Q: What does DFT (LDA) give for BaAl2PbO6 (R-3)?
A: The electron effective mass is 0.48 m_e.